Computed values

[r2SCAN] Mg-Au-Ga compound Mg2Au2Ga3 (No. 12): field gradient Vzz (Au) = -6.73 ×10²¹ V/m², field gradient's asymmetry (Au) = 0.47
[r2SCAN] Hf-Cr-Pt compound HfCr2Pt9 (No. 123): field gradient Vzz (Hf) = -1.94 ×10²¹ V/m², quadrupole coupling size (Hf) = 158 MHz, highest NQR line (Hf) = 33.9 MHz